Q: What does HISS give for Si_2O≡Si dangling bond near the interface in Si(001)/SiO2/HfO2 (0.5 Å into the Si from interface 4, the lower (001) face of Si against SiO2, total charge 0, reaction: Si-H + H′2 → Si-H′ + HH′) (remark: one path at one site in one model; the reactants have a lower arrangement; the same calculation in HSE06 missed its lab check)?
A: The forward barrier height is 1.81 eV and the reaction energy is -0.64 eV.

Q: What does RPBE give for a Si dangling bond (backed by two O and one Si) near the interface of SiO2 on Si(110) (1.4 Å into the amorphous SiO2 from interface 1, total charge 0, reaction: Si• + H2 → Si-H + H) (remark: one path at one site in one model; the released atom ends up bonded, not free; the same calculation in HSE06 missed its lab check)?
A: The forward barrier height is 1.02 eV, the reverse activation energy is 0.94 eV and the reaction energy is 0.08 eV.

Q: What does r2SCAN+rVV10 give for a C dangling bond (backed by three Si) near the interface of Al2O3 on 4H-SiC(0001) (1.0 Å into the 4H-SiC from interface 2, the C face, (000-1), of 4H-SiC against Al2O3, total charge 0, reaction: among the atoms of C• + H2, a step that breaks C-H and Al-H and forms C-H, Al-H and Al-H) (remark: one path at one site in one model; a more direct path may be much lower; an end point may not be fully relaxed; more than one step, with one saddle converged; the path dips below its start; the same calculation in HSE06 missed its lab check)?
A: The forward barrier height is 0.22 eV.

Task: estimate the r2SCAN result for a near-interface Si dangling bond with two C and one N back-bonds at nitrided SiO2 on 4H-SiC(11-20) (0.6 Å into the 4H-SiC from interface 1, total charge 0, reaction: Si• + HF → Si-F + H) (remark: one path at one site in one model; not checked against measurements).
Answer: forward barrier height 0.73 eV

Q: What does r2SCAN+rVV10 give for O vacancy close to the Si(001)/Si4O5N2 interface (0.8 Å into the amorphous Si4O5N2 from interface 1, total charge 0, reaction: among the atoms of Si-Si + H2, a step that breaks H-H and forms Si-H and Si-H) (remark: one path at one site in one model; a more direct path may be much lower; not checked against measurements)?
A: The forward barrier height is 0.70 eV and the reverse activation energy is 2.70 eV.

Q: What does HSE06 give for a near-interface N dangling bond back-bonded to two Si for Si2N2O on Si(001) (4.7 Å into the amorphous Si2N2O from interface 2, total charge 0, reaction: N-H + H′2 → N-H′ + HH′) (remark: one path at one site in one model; not checked against measurements)?
A: The forward barrier height is 2.75 eV, the reverse activation energy is 2.75 eV and the reaction energy is 0.00 eV.

Q: What does r2SCAN give for a regular O atom near the interface of amorphous Al2O3 on β-Ga2O3(-201) (2.6 Å into the amorphous Al2O3 from interface 2, total charge +1, reaction: O-H → H on another O, sought towards the channel's middle) (remark: one path at one site in one model; not checked against measurements)?
A: The forward barrier height is 0.22 eV.

Task: estimate the LC-ωPBE result for three-coordinated Si bonded to one Ge, one O and one Si near the interface of HfO2/SiO2 on Si0.75Ge0.25(001) biaxially strained to Si (0.6 Å into the Si0.75Ge0.25 from interface 1, the upper (001) face of Si0.75Ge0.25 against SiO2, total charge 0, reaction: Si• + H2 → Si-H + H) (remark: one path at one site in one model; the released atom ends up bonded, not free; the same calculation in HSE06 missed its lab check).
Answer: forward barrier height 1.15 eV, reverse activation energy 1.13 eV and reaction energy 0.02 eV